Computed values

* fluorinated bixbyite In2O3(111), with 3.4 F per nm², reaction In* + 3 F* + 2 H2O(g) → In vacancy + InF(OH)2(g) + 2 HF(g) at a top In atom (originally bonded to 3 O and 3 F), 1.78 nm² cell: RPBE//r2SCAN+rVV10 (remark: r2SCAN+rVV10 missed its lab check on which materials etch) overall reaction energy per atom removed 4.40 eV
* (110) face of bare molybdenum, ordered monolayer of C6H6O (R-OH → RO* + ½ H2, R = phenyl), 4.77 molecules/nm², 2 per cell: optB88-vdW on rev-vdW-DF2 geometries (remark: not checked against measurements; noisy by about 0.05 eV) work function of the bare surface 4.85 eV
* GaN (hexagonal, P63mc) with 6.25% Zr occupancy on the Ga site (2.7×10²¹ cm⁻³), periodic neutral impurities, r2SCAN lattice of the undoped host, spin-orbit coupling neglected: r²SCAN (remark: the same calculation in HSE06 missed its lab check; dopant states pin the Fermi level, so the carrier count is an estimate) Burstein–Moss shift of the undoped host at the same electron concentration in the rigid-band approximation 1.797 eV, optical mass for the same number of electrons added to the frozen bands of the undoped host 0.527 mₑ, rigid-band unscreened plasma energy of the pristine host at equal electron density 2.13 eV
* amorphous In-Ga-Zn oxide (In:Ga:Zn = 2:3:1), O atom (bonded to 1 In and 2 Ga; 3.51 Å from the defect) at an O vacancy (charge +2; the missing O was bonded to 4 In; nearest metals In at 2.2 Å, In at 2.4 Å, In at 2.6 Å, Ga at 2.7 Å and In at 2.8 Å): r²SCAN (remark: such values missed their lab check; a learned potential made the glass; the sign means little, as η is near 1) C_Q(¹⁷O) 4.08 MHz, quadrupolar asymmetry 0.91
* C_O-H complex near the a-HfO₂/a-InGaZnO₄ interface, depth in a-InGaZnO₄ = 0.9 Å, relative to interface 1: HISS (remark: one site in one model; the glass itself may hold the carrier; includes a wider rearrangement of the stack; an unsure charge correction; the same calculation in HSE06 missed its lab check) Et − Ev (+5/+3), a-InGaZnO₄ 3.36 eV
* ordered Hf₀.₅Zr₀.₅O₂ in Pc, nitrogen interstitial defect, net magnetization 1 μB (q = 0), 0 μB (q = -1): DD-r2SCAN trap level Et − Ev (0/-) 3.07 eV, trap depth Ec − Et (0/-) 3.26 eV
* θ-CuAl₂ (112)[11̄0] STGB containing Ag substituted for Al, areal solute density 1.21 atoms/nm²: r²SCAN (remark: not checked against measurements; may include another fault beside the boundary; a lower structure may exist) minimum E_seg with respect to an equivalent bulk CuAl₂ site (negative if bound) -0.56 eV
* OH-terminated amorphous Al₂O₃ (7.2 OH nm⁻²), surface O atom (bonded to 2 Al; 4.8 Å below the adsorbate-free surface's top heavy atom) beside the adsorbed product of the step O-H* + InMe3 → O-InMe2* + CH4, coverage 0.90 × 10¹⁴ cm⁻²: r2SCAN ΔSCF on r2SCAN+rVV10 geometries (remark: its lab check passed, but had no case like this; one small patch, and a learned potential made the glass; the surface is metastable, as it has a lower form; the product may have lower forms) O 1s BE (vs. E_vac of the adsorbate-free surface, one-point calibration to experiment) 534.70 eV, XPS chemical shift of O 1s from the substrate component -1.33 eV, initial-state contribution to the substrate-referenced oxygen 1s binding-energy shift -1.24 eV, final-state (screening) contribution to the O 1s binding energy shift from the substrate line -0.09 eV
* isolated Ta adatom on Cu(100) under 3% biaxial compressive strain: r2SCAN+rVV10 (remark: functionals disagree on its spin) place-exchange energy with a surface atom -1.476 eV
* thermal ALD of ZrAl3 on Al-terminated D023-ZrAl3(110) from ZrF4, then Al(CH3)3, doses: 10 Pa for 2 s then 100 Pa for 10 s, with 5 s purges: a mean-field microkinetic model on RPBE//rev-vdW-DF2 (worse than guessing on published processes) (remark: this model missed its lab check; saturation is unsure, as dense layers rebuild the surface; the cycles deposit an excess of the co-reactant's metal, with solid C favoured; the co-reactant alone keeps depositing its own metal; not yet steady) net Al deposition per ALD cycle at 400 °C 1.8 atoms/nm², net Zr deposition per ALD cycle at 400 °C 0.00 atoms/nm²
* monoclinic hafnia, scandium on the hafnium site paired with a lithium interstitial defect, charge +1, spin 1/2, about C1 symmetry, nucleus: Li with 5 O at 1.83 to 2.14 Å, 1 Sc at 2.43 Å and 2 Hf at 2.66 to 2.81 Å, part of the defect, 2.14 Å from the atom with the most spin: r2SCAN on HSE06 geometries contact hyperfine coupling to the lithium-7 nucleus -3.19 MHz, ⁷Li dipolar hyperfine coupling T (A∥ = a_iso + 2T) 1.69 MHz, quadrupole coupling constant χ(⁷Li) 0.20 MHz, spin density integrated over the atom's Voronoi cell -0.004 electrons
* interstitial H in amorphous In-Si oxide (In:Si = 5:1), 155-atom sample no. 6: r2SCAN + transition-state theory (remark: a learned potential made the glass; not checked against measurements) proton/deuteron diffusivity ratio (100 °C) 3.0, proton/deuteron diffusivity ratio (200 °C) 2.4, proton/deuteron diffusivity ratio (300 °C) 2.0, proton/deuteron diffusivity ratio (400 °C) 1.8